{"formula": "O vacancy with added N near the amorphous SiO2/amorphous InGaZnO4 interface (model 2)", "case": "a-SiO2 side of interface 1, d = 1.7 Å", "xc": "TASK", "remark": "one site in one model; one charge is only metastable; includes a wider rearrangement of the stack; the same calculation in HSE06 missed its lab check", "(+3/+2) charge transition level above the a-InGaZnO4 VBM [eV]": -1.18}
{"formula": "missing O atom with 2 H atoms added, near the boundary of amorphous Al2O3 on amorphous InGaZnO4", "case": "a-Al2O3 side of interface 2, d = 0.4 Å", "xc": "hybrid DFT (HSE06)", "remark": "one site in one model; one charge is only metastable; this method missed its lab check", "(+2/+1) charge transition level above the a-InGaZnO4 VBM [eV]": 5.34, "(+2/0) charge transition level above the a-InGaZnO4 VBM [eV]": 3.71}